Calculated properties

Formula, Symmetry, Method, Result
RbKSbF5, Cmcm, "HSE06, of the electrons alone, at long wavelengths", optical birefringence 0.048; refr. index 1.458
cubic hafnium pyrovanadate(100) surface, Pa-3, DFT-r2SCAN, surface formation energy 0.56 J m⁻²